Calculations on a Zn atom (bonded to 4 O; 3.23 Å from the defect) at an O vacancy holding one H (charge -1; as H on metal; the missing O was bonded to 2 In and 1 Zn; nearest metals Zn at 1.7 Å, In at 1.7 Å, In at 2.3 Å, Zn at 3.2 Å and In at 3.3 Å) in a-InGaZnO4 at a low density of 5.53 g/cm³ with r²SCAN (remark: not checked against measurements; a learned potential made the glass; metals trap two of the electrons, and in HSE06 such forms are almost never as stable as charge +1; without the cell's charged background, about 0.2 eV higher per unit of positive charge; with the core hole its sign may differ) yield a Zn 1s binding energy shift in the initial-state approximation, relative to the Zn mean in the pristine film of 0.01 eV and a Zn 1s binding energy shift without final-state effects, relative to the same atom in the absence of the defect of -0.12 eV.